Computed values

According to DFT-HSE06, the (10-10) surface of CaVGe3 (P63/mmc, No. 194) (10.6 Å slab) (remark: doubtful: it includes the strain energy of another functional's geometry) has a surface energy of 0.92 J/m².